Ta4N5 in I4/m, no. 87, Au in an interstitial position by DFT-r2SCAN -> Bader charge of Au 0.23 e, magnetic moment of Au 0 μB, relaxation volume 12.1 Å³, shortest Au-N distance 2.09 Å
niobium disilicide in P6_222, no. 180, Au diffusion by exchange with a vacancy, occupying the Nb lattice site, associated with a missing Nb atom by DFT-r2SCAN -> Bader charge of Au (in the lowest state) -0.84 e, magnetic moment of Au (in the lowest state) 0 μB, relaxation volume (in the lowest state) -2.4 Å³, shortest Au-Si distance (in the lowest state) 2.59 Å, shortest Au-Nb distance (in the lowest state) 3.22 Å
Au interstitial in a-Ti35Al15N50, largest interstitial voids as initial sites, relaxed, arithmetic mean over sites by DFT-r2SCAN (remark: a learned potential made the glass) -> Bader charge of Au (at the easiest hop's saddle) -0.80 e, Bader volume of Au (at the easiest hop's saddle) 25.0 Å³, magnetic moment of Au (at the easiest hop's saddle) 0 μB, distance from Au to its nearest atom (at the easiest hop's saddle) 2.29 Å
OsAl in Pm-3m, no. 221, Au-for-Os substitution by DFT-r2SCAN -> Bader charge of Au -1.61 e, magnetic moment of Au 0 μB, relaxation volume 3.2 Å³, shortest Au-Al distance 2.68 Å, shortest Au-Os distance 2.99 Å